Simulation summary

HSEsol gives NaNiO2 (P21/c) a total magnetic moment per atom of 0.25 μ_B/atom. DFT-HSE06 predicts that GdIr2Si2 (I4/mmm) (remark: not the ground state) has a total magnetic moment per atom of 1.43 μ_B/atom.